Calculated properties

| formula | space group | theory | result |
|---|---|---|---|
| ZrI₂Br | C2/m, #12 | DFT (r2SCAN) | volumetric mass density 4.71 g/cm³; energy relative to competing phases 53 meV atom⁻¹; cohesive energy per atom 3.62 eV atom⁻¹ |
| LiZnP | P63mc | DFT (r2SCAN) | volumetric mass density 3.82 g/cm³; energy relative to competing phases 42 meV atom⁻¹; cohesive energy per atom 2.76 eV atom⁻¹ |
| BiPb₃ | P6̄m2, #187 | DFT (r2SCAN) | volumetric mass density 11.09 g/cm³; energy relative to competing phases 55 meV atom⁻¹; cohesive energy per atom 2.63 eV atom⁻¹; DOS at EF 0.52 per eV per atom |
| ordered CuSe₀.₅S₁.₅ | P2₁, #4 | r2SCAN+rVV10 | volumetric mass density 5.02 g/cm³; energy relative to competing phases 22 meV atom⁻¹; cohesive energy per atom 3.55 eV atom⁻¹; DOS at EF 0.51 per eV per atom |
| Cs4FeSe2I2 | Immm | r2SCAN+rVV10 | volumetric mass density 4.39 g/cm³; energy relative to competing phases 45 meV atom⁻¹; cohesive energy per atom 3.18 eV atom⁻¹ |
| BiCaK | P6₃/mmc, #194 | r2SCAN+rVV10 | volumetric mass density 4.82 g/cm³; energy relative to competing phases 48 meV atom⁻¹; cohesive energy per atom 2.72 eV atom⁻¹ |
| Ni₃CaP₆ | P2/m, #10 | DFT (r2SCAN) | volumetric mass density 4.27 g/cm³; cohesive energy per atom 4.15 eV atom⁻¹; DOS at EF 0.349 per eV per atom |
| NaLiGeO3 | P21 | DFT (r2SCAN) | volumetric mass density 3.46 g/cm³; energy relative to competing phases 6 meV atom⁻¹; cohesive energy per atom 4.54 eV atom⁻¹ |